First-principles data

Calculations on ScTiHf2Pd12 in I4/mmm (-1% uniaxial strain along [100]) with WC yield an electronic DOS in a window of about ±0.4 eV centered on the Fermi energy of 0.162 states/eV per atom. With r2SCAN meta-GGA, we obtain for Y3ZnGa2 in I4/mmm, tetragonal (-3% biaxial strain in the (001) plane) an electronic DOS in a window of about ±0.4 eV centered on the Fermi energy of 0.527 states/eV per atom, a strain energy of 11.78 meV atom⁻¹ and a ⟨σ∥⟩ (tension positive) of -2.465 GPa. Calculations on VSe2 in P6_3mc, hexagonal (on the lattice of TaSe2) with rev-vdW-DF2 yield an electronic DOS in a window of about ±0.4 eV centered on the Fermi energy of 0.517 states/eV per atom, a spin polarization P close to the Fermi level of -34.26 % and a max. atomic spin moment ms of 0.922 μ_B. With r2SCAN meta-GGA, we obtain for Pd5Al in Pmmn an electronic DOS in a window of about ±0.4 eV centered on the Fermi energy of 0.792 states/eV per atom, a Hill shear modulus of 41.23 GPa, an isotropic Young's modulus in the Voigt–Reuss–Hill (VRH) scheme of 115.1 GPa, a ν_VRH of 0.396, a polycrystalline longitudinal sound velocity of 4.749 km s⁻¹ and a transverse acoustic velocity vT in polycrystalline form of 1.974 km s⁻¹. With DFT (PBEsol), we obtain for AgSnZnMnSe4 in C2, monoclinic (spins parallel) an electronic DOS in a window of about ±0.4 eV centered on the Fermi energy of 0.210 states/eV per atom, a spin polarization P close to the Fermi level of -15.86 % and a max. atomic spin moment ms of 3.811 μ_B. With r2SCAN meta-GGA, we obtain for LaScPd2InGa in P2_1/m, monoclinic an electronic DOS in a window of about ±0.4 eV centered on the Fermi energy of 0.576 states/eV per atom and an energy relative to the ordered P2/m structure of -11.24 meV atom⁻¹. With DFT (PBEsol), we obtain for Ta2Nb2Ru5Co in C2/m, monoclinic (remark: doubtful: it relaxed to a cell whose proportions differ from the given one's by over 8%) an electronic DOS in a window of about ±0.4 eV centered on the Fermi energy of 0.642 states/eV per atom and an energy per atom referenced to the Cm-ordered phase with 80% unlike pairs of 4.963 meV atom⁻¹. With r2SCAN meta-GGA, we obtain for Au3RuF7 in Imm2, orthorhombic an electronic DOS in a window of about ±0.4 eV centered on the Fermi energy of 0.408 states/eV per atom, a spin polarization P close to the Fermi level of -33.68 % and a max. atomic spin moment ms of 1.860 μ_B. Calculations on Ni10HgAu in C2/m, monoclinic (+4.5% shear strain between [010] and [100]) with HSE06 hybrid DFT (remark: doubtful: the cells may be in different spin or electronic states, so their differences needn't come from the stated change) yield an electronic DOS in a window of about ±0.4 eV centered on the Fermi energy of 0.294 states/eV per atom, a spin polarization P close to the Fermi level of -23.96 %, a max. atomic spin moment ms of 1.075 μ_B, a strain energy of 3.093 meV atom⁻¹ and a shear stress σs of 3.279 GPa. Calculations on TiNbMoCu in Pmmm with DFT (PBEsol) yield an electronic DOS in a window of about ±0.4 eV centered on the Fermi energy of 0.861 states/eV per atom. With BEEF-vdW, we obtain for ScCoGeC in Pmc21 an electronic DOS in a window of about ±0.4 eV centered on the Fermi energy of 0.581 states/eV per atom. Calculations on Pt2Ag in Cmcm with MN12-L yield an electronic DOS in a window of about ±0.4 eV centered on the Fermi energy of 0.904 states/eV per atom. With DFT (PBEsol), we obtain for TiMoGe in Pnma, orthorhombic (at 2.5 GPa) an electronic DOS in a window of about ±0.4 eV centered on the Fermi energy of 0.542 states/eV per atom.